Y2ScAlN4(0 1 0) (No. 12), t_film = 4.9 Å; HSEsol; computed energy band gap: 1.35 eV
MgScRhPd(1 1 0) (No. 216), t_film = 11.2 Å; HISS; computed energy band gap: 0.00 eV
ZrNbGa(1 0 0) (No. 129), t_film = 9.6 Å; WC; computed energy band gap: 0.00 eV
Fe2Co3Ge (P-3m1), (10-10) surface, 3.4 Å film; PBEsol; computed energy band gap: 0.00 eV